Calculated properties

formula; case; functional; remark; result
amorphous HfO2 surface bearing 6.7 OH groups per nm²; "reaction O-H* + HfCpCl3 → O-Hf(C5H5)Cl2* + HCl (HfCpCl3 = trichloro(cyclopentadienyl)hafnium) at a full inhibitor layer of butanethiol (bound by BuSH + OH* → C4H9S* + H2O; 3.3 per nm²), 1.19 nm² cell"; HSE06-D3(BJ)//r²SCAN+rVV10; "not checked against measurements; one patch of a glass that a learned potential made"; reaction energy (from the separated reactants to the separated products) -0.45 eV
clean ruthenium (0001) surface; "reaction Ru(tmm)(CO)3 → Ru(tmm)(CO)2* + CO* (Ru(tmm)(CO)3 = tricarbonyl(trimethylenemethane)ruthenium) at a full inhibitor layer of acetone (bound by acetone → C3H5O* + ½ H2; 4.4 per nm²), 1.57 nm² cell"; r²SCAN+rVV10; "not checked against measurements; the inhibitors move aside, over an unknown barrier; the top may be a constrained point on the way into the layer"; "transition-state energy (relative to the separated reactants) -0.25 eV; shift of the transition-state energy by the inhibitor (inhibited less uninhibited surface, each at its best site) 3.69 eV"
amorphous SiO2 surface bearing 4.1 OH groups per nm²; "reaction O-[C3H9Si]* + Cu(dmap)2 → O-Cu(dmap)* + [C3H9Si]dmap (Cu(dmap)2 = bis(1-dimethylamino-2-propoxo)copper) at a full inhibitor layer of (dimethylamino)trimethylsilane (bound by SiMe3(NMe2) + H* → SiC3H9* + C2H7N; 2.8 per nm²), less one molecule per cell,, 1.45 nm² cell, gas at 10 Pa"; transition-state theory on ωB97M-V//r²SCAN+rVV10; "not checked against measurements; an unconfirmed saddle; one patch of a glass that a learned potential made; the slab has a lower form; with estimated vibrations"; log10 of the rate constant of the reaction from the adsorbed state in s⁻¹ (250 °C) -6.6
clean TiN(100) surface; "reaction CCTBA → Co2(CO)5(C6H10)* + CO* (CCTBA = dicobalt hexacarbonyl tert-butylacetylene) at a full inhibitor layer of aniline (bound by aniline → C6H6N* + ½ H2; 4.5 per nm²), less one molecule per cell,, 1.78 nm² cell, gas at 10 Pa"; transition-state theory on r²SCAN+rVV10; "not checked against measurements; with estimated vibrations"; "Arrhenius activation energy of the reaction from the adsorbed state (250 °C) 1.34 eV; log10 of the prefactor of the reaction from the adsorbed state in s⁻¹ (250 °C) 12.9; log10 of the rate constant of the reaction from the adsorbed state in s⁻¹ (250 °C) 0.0; log10 of the reverse rate constant in s⁻¹ (250 °C) 12.4; log10 of the forward rate per site in s⁻¹, ignoring the reverse reaction (250 °C) -7.6"
clean tungsten (110) surface; "reaction ZrCp(NMe2)3 → C11H22N3Zr* + H* (by C-H scission; ZrCp(NMe2)3 = (cyclopentadienyl)tris(dimethylamido)zirconium) at a full inhibitor layer of (dimethylamino)trimethylsilane (bound by SiMe3(NMe2) → SiC5H14N* + ½ H2; 2.0 per nm²), less one molecule per cell,, 1.48 nm² cell, gas at 10 Pa"; transition-state theory on optB88-vdW//r²SCAN+rVV10; "not checked against measurements; an unconfirmed saddle; assumes that the H is carried off; with estimated vibrations"; "log10 of the net rate per site in s⁻¹, ignoring competing reactions (150 °C) 4.2; log10 of the net rate per site in s⁻¹, ignoring competing reactions (250 °C) 4.1; log10 of the net rate per site in s⁻¹, ignoring competing reactions (350 °C) 4.0"